Al5PAs4 in R-3m by PET-OMAD-S (machine-learned potential) => incompressibility 94 GPa
TaNbNiAl in F-43m by PET-OMat-S (machine-learned potential) => incompressibility 146 GPa
Li9NO3 in Pm-3m by MACE-MPA-0+D3(BJ) (machine-learned potential) => incompressibility 99 GPa
Fe2GaC in P-6m2 by PET-OMat-S (machine-learned potential) => incompressibility 165 GPa